Computed values

Formula  Symmetry  Case  Functional  Remark  Result
CoPt2Ni2Si4  -  (11-20)-cut slab, approximately 8 Å thick, with Mo on the outermost Co sites  DFT-r2SCAN  -  work function 4.9 eV
URh2B2C  Fmmm, #69  -  MGGAC  -  net spin moment 0.4 Bohr magnetons per atom
AgAl(100) surface  P4/nmm, #129  8.6 Å thin film  TASK  -  DOS within ~0.2 eV of EF 0.316 states/eV per atom
Sr2NiH5  I4mm  neutral H vacancy (site 2 of 2), 32-atom cell, from the pure elements  DFT-r2SCAN  doubtful: the cells may be in different spin or electronic states, so their differences needn't come from the stated change  ΔEf 0.3 eV
AgNCO  P21/m  As substituting for O, 1 in 8  DD-PBE0  -  calculated width of the largest electronic gap close to EF 2.007 eV; calculated energy of the lowest unoccupied state relative to the highest occupied state 1.917 eV; net spin magnetic moment per cell 1 μ_B; largest single-site spin moment (m_max) 0.295 μ_B
Hf3Zr2SSe9  P3m1, #156  neutral Se vacancy (V_Se) (site 8 of 9), 45-atom supercell, referenced to the pure elements  r2SCAN+D3(BJ)-ATM  -  ΔEf 3.8 eV
TiMoSi  Pnma, #62  -  DFT-r2SCAN  -  average volume per atom 15 A^3/atom
TaPd2  Fmmm, #69  -  HISS  -  DOS within ~0.4 eV of EF 0.302 states/eV per atom
WSnS3Se  Imm2, #44  -  DFT-HSE06  -  DOS within ~0.4 eV of EF 0.221 states/eV per atom
In5GaAs3Sb3  P3m1  neutral In vacancy (site 4 of 5), 36-atom cell  DFT-HSE06  doubtful  net spin magnetic moment per cell 1 μ_B
SrAg2SeTe(11-20) surface  P3m1, #156  6.8 Å thin film  DFT-PBEsol  -  valence band maximum below the vacuum level 4.3 eV
Mg15AuC24  Cm, #8  -  DFT-r2SCAN  -  lattice parameter along the a axis 12.00 Å; b-axis lattice constant 9.304 Å; c 7.913 Å